Calculated properties

DFT-r2SCAN predicts that hexagonal BaAuAs (P6$_{3}$/mmc) has a net Bader charge of gold of -0.63 e. DFT-r2SCAN gives orthorhombic NaAuIn$_{2}$ (Cmcm) a net Bader charge of gold of -1.19 e. DFT-r2SCAN gives cubic Y$_{2}$AuIn (Fm$\bar{3}$m) a net Bader charge of gold of -1.79 e.